{"compound": "pre-reactive complex for gas-phase ligand exchange between SnCl2 and SiH2I2 to form SnClI and SiH2ClI", "system": "S = 0", "method": "ωB97X-D3(BJ)", "Sn-Cl distance (bond that the reaction breaks) [Å]": 2.40, "Sn-Cl Mayer bond order (bond that the reaction breaks)": 0.87, "Si-I distance (bond that the reaction breaks) [Å]": 2.46, "Si-I Mayer bond order (bond that the reaction breaks)": 1.00, "Sn-I distance (bond that the reaction forms) [Å]": 3.07, "Sn-I Mayer bond order (bond that the reaction forms)": 0.38}
{"compound": "gas-phase proton-transfer reaction SnCl4 + CH3SH → Sn(CH3S)Cl3 + HCl", "method": "ωB97X-D3(BJ)", "Sn-Cl distance (reacting bond in the first reactant) [Å]": 2.28, "Sn-Cl Mayer bond order (reacting bond in the first reactant)": 1.04, "Hirshfeld charge on the Sn in the first reactant [e]": 0.56, "H-S distance (reacting bond in the second reactant) [Å]": 1.34, "H-S Mayer bond order (reacting bond in the second reactant)": 0.98}